Simulation summary

According to HSE06@PBE, monoclinic Mg<sub>2</sub>SnGeN<sub>4</sub> [#7] (under uniaxial strain of +2% in the [001] direction) has a calculated direct band gap of 2.938 eV.
According to DFT (PBEsol), trigonal MgZnPI [#156] (pressurized to 2 GPa) has a relative change in volume ΔV/V<sub>0</sub> of -5.835 %.
At the r2SCAN meta-GGA level, sinoite (Si<sub>2</sub>N<sub>2</sub>O) (under uniaxial strain of -2.4% in the [010] direction) shows a calculated direct band gap of 5.498 eV.
At the SevenNet-0 (machine-learned potential) level, orthorhombic Fe<sub>2</sub>CoPd [#47] (remark: doubtful: it relaxed to a cell whose proportions differ from the given one's by over 8%) shows a volume of 12.5 Å^3/atom.
According to DFT (PBEsol), trigonal Ga<sub>3</sub>NPAs [#156] (remark: without LO-TO splitting) has a highest optical phonon frequency at Γ of 565 cm-1.
At the DFT (PBE) level, orthorhombic Sr<sub>2</sub>Zr<sub>2</sub>P<sub>3</sub>Cl<sub>3</sub> [#38] (remark: doubtful) shows an average DOS within approximately ±0.2 eV of the Fermi level of 0.103 states/eV per atom.
At the MACE-MPA-0 (machine-learned potential) level, rhombohedral Ti<sub>4</sub>NbN<sub>5</sub> [#166] shows a formation energy from the elements of -1.63 eV per atom.
According to DFT (PBE), tetragonal CuSiSb<sub>2</sub> [#123] (remark: doubtful) has an average electron speed at the Fermi level of 10.26 10⁵ m/s.